Computed values

DD-PBE0 gives substitutional N at the O site in amorphous InGaZnO4 (at an O site originally bonded to Ga at 1.89 Å, Zn at 2.07 Å, In at 2.13 Å, Zn at 2.15 Å) (remark: a learned potential made the glass; not checked against measurements, and a related check on crystals missed; one site in one model) a reaction energy of filling the O vacancy (negative if favourable) (from ½N2, charge 0 when empty and -1 when filled, Fermi level at the conduction band minimum) of 0.29 eV and a reaction energy of filling the O vacancy (negative if favourable) (from ½N2, charge +2 when empty and -1 when filled, Fermi level at the conduction band minimum) of -0.10 eV.